formula & system & theory & remark & E_b vs. free H atom (E_F = E_c of 4H-SiC, > 0 if bound) [eV] \\
\hline
C-site B complexed with H in the vicinity of the interface between SiO2 and basal-plane 4H-SiC & 3.8 Å into the 4H-SiC from interface 1, the Si face, (0001), of 4H-SiC against SiO2 & HISS & one site in one model; the passivant doesn't stay bonded at the defect; not checked against measurements & 0.83 \\